{"compound": "O at the asymmetric 31° grain boundary (-5 -3 4)/(-3 2 1) in θ-CuAl2", "system": "lowest-lying configuration found, 5.44 solute atoms nm⁻²", "method": "PBEsol", "remark": "not checked against measurements; the solute changed the boundary's structure", "average segregation energy per solute atom relative to the most stable site in bulk CuAl₂ (negative if bound) [eV]": -0.32}